compound & space group & system & functional & remark & ionization energy [eV] \\
\hline
Zr$_2$SSe$_3$ & Pmn2$_1$ & nanosheet, 4 layers & HSE06+D3 & doubtful & 6.0 \\
(010)-oriented CdSiPAs surface & Cc & 4.1 Å film & HSE06 hybrid DFT & - & 5.9 \\